Q: What does r²SCAN+rVV10 give for the reaction OH* + MeSO3H → O3SMe* + H2O (surface group's replacement) on hydroxylated hexagonal-phase La2O3 (0001) (OH coverage = 10.0 nm⁻²) (cell cross-section 1.20 nm² parallel to the surface) (remark: not checked against measurements)?
A: The reaction energy (from the separated reactants to the separated products, at the best site found) is -1.76 eV.

Task: estimate the optB88-vdW//rev-vdW-DF2 result for the reaction SiHN(CH3)2* → N(CH3)2* + SiH* on Si-terminated C49-TiSi2(021) (axes a < c < b) (remark: not checked against measurements).
Answer: reaction energy (each species adsorbed separately) -0.40 eV

Q: What does rev-vdW-DF2//r²SCAN+rVV10 give for the reaction [S]* + Ru(EtCp)2 → EtCp* + [S]Ru(EtCp) (Ru(EtCp)2 = bis(ethylcyclopentadienyl)ruthenium) at a full inhibitor layer of benzenethiol (bound by PhSH → C6H5* + S* + ½ H2; 1.9 per nm²) on clean ruthenium (0001) surface (cell footprint 1.57 nm²) (remark: not checked against measurements; the separated products may be too high)?
A: The reaction energy (from the separated reactants to the separated products) is 4.59 eV.

Task: estimate the RPBE//rev-vdW-DF2 result for the reaction AlH2(N(CH3)3)* → AlH(N(CH3)3)* + H* on Al-terminated θ-CuAl2(001) (remark: this method puts whole depositions too far uphill).
Answer: reaction energy (each species adsorbed separately) 0.19 eV

Task: estimate the RPBE//r²SCAN+rVV10 result for the etch step (*N)2SiF2 + HF(g) + MeOH(g) → (*N)SiF3 + *NH + CH3OH(g) (HF breaking the Si-N back bond, with MeOH as the proton's relay; once the site has reacted with 1 HF; the site also has a dative bond to *NH2) on β-Si3N4(0001) with a mixed termination of 6.0 NH2 nm⁻² and 6.0 NH nm⁻² (computational cell spanning 1.50 nm² in the surface plane) (remark: not checked against measurements; other bonds change too).
Answer: reaction energy (from the separated reactants to the separated products, at the best site found) -1.34 eV

Q: What does r²SCAN+rVV10 give for the reaction Ru(tmm)(CO)3 → Ru(tmm)(CO)2* + CO* (Ru(tmm)(CO)3 = tricarbonyl(trimethylenemethane)ruthenium) at a full inhibitor layer of butanethiol (bound by BuSH → C4H9S* + ½ H2; 6.1 per nm²), less one molecule per cell, on clean copper (111) surface (cell footprint 1.48 nm²) (remark: not checked against measurements; the inhibitors move aside, over an unknown barrier)?
A: The reaction energy (from the separated reactants to the adsorbed products) is 1.97 eV.

Q: What does RPBE//rev-vdW-DF2 give for Ni(acac)2 + H → Ni(acac) + H(acac) (all species adsorbed on Ni(111)) (Hacac: acetylacetone (enol), acac: acetylacetonate) (remark: this method puts whole depositions too far uphill)?
A: The reaction energy (each species adsorbed separately) is -0.58 eV.

Task: estimate the r²SCAN+rVV10//rev-vdW-DF2 result for the loss of one Cl atom from adsorbed SiCl3CH3 to the Co/Si-terminated CoSi(100) surface, leaving SiCl2CH3* and Cl* (remark: not checked against measurements; an adsorbed state has a lower form, perhaps behind a barrier; the slab's lower magnetic state isn't used).
Answer: reaction energy (each species adsorbed separately) -0.95 eV

Q: What does optB88-vdW//r²SCAN+rVV10 give for the reaction O-H* + Hf(NMe2)4 → O-Hf(NMe2)3* + HNMe2 (Hf(NMe2)4 = tetrakis(dimethylamido)hafnium) at a full inhibitor layer of aniline (bound by aniline + OH* → C6H6N* + H2O; 4.3 per nm²) on OH-terminated amorphous InGaZnO4 (6.9 OH nm⁻²) (cell footprint 1.16 nm²) (remark: not checked against measurements; may be too low, as electrons probably enter the slab's coarsely sampled conduction band; one patch of a glass that a learned potential made; the slab has a lower form)?
A: The reaction energy (from the separated reactants to the adsorbed products) is 1.53 eV and the reaction energy (from the separated reactants to the separated products) is 1.00 eV.

Q: What does optB88-vdW//rev-vdW-DF2 give for the reaction SiI* + H* → HI* + Si* on Mo(110) (remark: not checked against measurements)?
A: The reaction energy (each species adsorbed separately) is 1.18 eV.

Task: estimate the optB88-vdW//rev-vdW-DF2 result for the reaction cyclo[CCCHCHCH]* → cyclo[CCCCHCH]* + H* on Al-terminated RuAl(100) (remark: not checked against measurements).
Answer: reaction energy (each species adsorbed separately) 1.27 eV

Task: estimate the RPBE//rev-vdW-DF2 result for SiCl2* → SiCl* + Cl* on Ir(111) (remark: not checked against measurements).
Answer: reaction energy (each species adsorbed separately) -0.14 eV